First-principles data

Calculations on O abstraction from HCHO* to give CH2* and O* on Ru(0001) bearing 1.3 PhEt per nm² (1.59 nm² cell, PhEt: ethylbenzene) with RPBE//rev-vdW-DF2 (remark: the clean surface's cell may differ in width) yield an ETS(covered) − ETS(clean), both relative to the gas phase of 0.11 eV.
Calculations on B in an interstitial site of the (112) symmetric tilt grain boundary about [1-10] in C11b WSi2 (most energetically favourable interstice, solute density of one atom per 0.82 nm²) with r2SCAN (remark: not checked against measurements) yield a segregation energy, E_seg, with the solute at an interstitial site in bulk WSi2 as reference (negative for attraction) of -1.86 eV.
Calculations on the dissociation of adsorbed HCOOH into adsorbed COOH and H on Pt(111) with rev-vdW-DF2 (remark: this method missed its lab check) yield a reaction barrier measured from the adsorbed reactant of 0.68 eV and a transition-state energy relative to the gas-phase reactant of 0.07 eV.
Calculations on interstitial Ga atom in the vicinity of the a-HfO2/a-InGaZn4O7 interface (4.0 Å into the amorphous InGaZn4O7 from interface 2, bonded to 5 O at charge +3) with r2SCAN (remark: one site in one model; shallow levels aren't counted; includes a wider rearrangement of the stack) yield a most stable charge state over the full EF range of the a-InGaZn4O7 bandgap of 3 e.